First-principles data

SrLaAsS (R3m) by MACE-MPA-0+D3(BJ) (machine-learned potential) → volume 28.0 Å³ per atom
monoclinic FePt$_3$Ni$_8$ (P2/m), neutral iron-on-platinum antisite (next to 2 Fe and 10 Ni), 24-atom simulation cell by PBEsol → density of states within about 0.4 eV of the Fermi level 1.256 states/eV per atom, spin polarisation near the Fermi level -48.73 %, net spin moment of the cell 20.85 μB, largest spin moment on one atom 2.892 μB
CuBiO3, (100) film, about 10 Å thick (on the ordered crystal's own axes), with Sb for the outermost Bi by HSE12 (remark: doubtful: this k-mesh is coarse for a metal) → work function 6.26 eV
NiAs-type NbS(11$\bar{2}$0) (P6$_3$/mmc), d$_{slab}$ = 8.1 Å by r2SCAN → density of states within about 0.2 eV of the Fermi level 0.770 states/eV per atom
monoclinic Cu$_2$In$_2$Sb(110) (C2/m), d$_{slab}$ = 10.5 Å by BEEF-vdW → density of states within about 0.2 eV of the Fermi level 0.325 states/eV per atom
tetragonal Hf$_2$Co$_2$In(100) (P4/mbm), d$_{slab}$ = 10.6 Å by MS-PBEl (remark: doubtful: it includes the strain energy of another functional's geometry) → surface energy 1.87 J/m²
tetragonal YRu$_2$Zn$_2$C (P4/mmm), indium dopant on a zinc site, 25% In doping by r2SCAN → density of states within about 0.4 eV of the Fermi level 0.379 states/eV per atom
CsPdBr3 (C2/m), (010) surface, 16.1 Å film by HSE12+SOC → calculated band gap 3.20 eV
orthorhombic NaCNS(110) (Pnma), d$_{slab}$ = 9.6 Å by HSE06 → mean distance to the nearest neighbour 1.586 Å, distance between the film's outermost nuclei 9.699 Å, shortest distance between two atoms 1.169 Å
chalcopyrite CuGaS2 (I-42d), Au substituting for Ga, 12.5% Au by HSE06 → calculated widest gap near the Fermi level 1.698 eV, calculated gap between filled and empty levels 0.000 eV, largest spin moment on one atom 0.000 μB; vs lab value: undoped CuGaS2 (chalcopyrite, I-42d): band gap 2.53 eV (298 K, direct)
monoclinic ZnIn$_2$GeO$_6$ (C2/m), neutral vacancy on the zinc sublattice, 40-atom cell, chemical potentials of the pure elements by OFR2 (remark: doubtful: it includes the strain energy of another functional's geometry) → formation energy 5.01 eV
hexagonal Sb$_2$Te, manganese dopant on an antimony site (site 3 of 3), substitution level 1/24 by HSE06 → density of states within about 0.4 eV of the Fermi level 0.166 states/eV per atom, spin polarisation near the Fermi level 24.56 %, net spin moment of the cell 4.753 μB, largest spin moment on one atom 4.404 μB
tetragonal Sc$_3$Ru$_2$Ni(110) (P4/mmm), d$_{slab}$ = 9.0 Å by vdW-DF3-opt2 → work function 4.24 eV
tetragonal Zr$_4$VN$_4$(110) (I4/m), d$_{slab}$ = 9.8 Å by rev-vdW-DF2 (remark: doubtful: it includes the strain energy of another functional's geometry) → surface energy 2.89 J/m²
monoclinic Ti$_3$Ta$_2$C$_4$ (C2/m) by r2SCAN+SOC → density of states within about 0.2 eV of the Fermi level 0.290 states/eV per atom
pyrite PtN$_2$, gallium dopant on a nitrogen site, substitution level 1/16 by HSE06 → substitution energy 4.25 eV
tetragonal EuC$_2$(100) (I4/mmm), d$_{slab}$ = 5.7 Å by r2SCAN → calculated band gap 0.00 eV
cubic UNi$_4$In (F$\bar{4}$3m), cadmium dopant on an indium site, substitution level 1/4 by PBEsol → largest spin moment on one atom 0.000 μB
tetragonal MgVO$_2$ (I4$_1$/amd), calcium dopant on a magnesium site, substitution level 1/8 by PBEsol (remark: doubtful) → net spin moment of the cell 0.125 μB, largest spin moment on one atom 2.076 μB
trigonal ZrPdTe$_4$ (P$\bar{3}$m1), hafnium dopant on a zirconium site, substitution level 1/4 by LDA → density of states within about 0.4 eV of the Fermi level 0.469 states/eV per atom
SrPb4Se5 (Immm) by r2SCAN → hole mass (harmonic mean over directions) 0.216 m_e
rhombohedral BaZn$_2$Al (R$\bar{3}$m) by r2SCAN → lattice constant a 4.417 Å, lattice constant c 17.82 Å, density 4.882 g/cm³, mean distance to the nearest neighbour 2.833 Å, shortest distance between two atoms 2.607 Å
monoclinic Li$_2$CaI$_4$(110) (C2/m), d$_{slab}$ = 13.0 Å by TASK → ionization energy 6.92 eV
hexagonal Y$_3$Au$_2$Al$_3$ (P$\bar{6}$2m), platinum dopant on a gold site, 25% Pt doping by r2SCAN → density of states within about 0.4 eV of the Fermi level 0.614 states/eV per atom
monoclinic KOsOCl$_4$ (C2/m), 2D sheet, 1 ML by HSE06+D3(BJ) (remark: doubtful) → density of states within about 0.2 eV of the Fermi level 0.439 states/eV per atom, spin polarisation near the Fermi level -65.07 %, largest spin moment on one atom 0.232 μB
Pt6AuIn (P4/mmm), neutral C interstitial, 32-atom cell, from the pure elements by mBEEF (remark: doubtful: it includes the strain energy of another functional's geometry) → formation energy 1.37 eV
rhombohedral CoNi$_2$Cu(11$\bar{2}$0) (R$\bar{3}$m), d$_{slab}$ = 4.9 Å by PBEsol → work function 4.54 eV
Pd6Cu2B (Fm-3m), Ag substituting for Pd, 1 in 24 by PBEsol (remark: doubtful) → density of states within about 0.4 eV of the Fermi level 0.588 states/eV per atom
A15 V$_3$Co, arsenic dopant on a cobalt site, substitution level 1/8 by PBEsol → substitution energy -0.71 eV
Ba3SiS2O3 (R3m) by PBEsol → onset of strong absorption (10 per μm) 3.365 eV, reflectance at 589 nm 15.00 %, refractive index at 589 nm 2.264, extinction coefficient at 589 nm 0.000, refractive index at 193 nm 2.389, extinction coefficient at 193 nm 1.355
HfPt6Cu (P4/mmm), neutral Pt-on-Cu antisite, 32-atom cell, from the pure elements by BEEF-vdW (remark: doubtful: it includes the strain energy of another functional's geometry) → formation energy 0.73 eV
trigonal Ti$_8$In$_2$C$_3$N$_3$ (P$\bar{3}$m1) by PBEsol → elastic constant C33 334.1 GPa, elastic constant C44 130.7 GPa, Poisson's ratio (Hill average) 0.209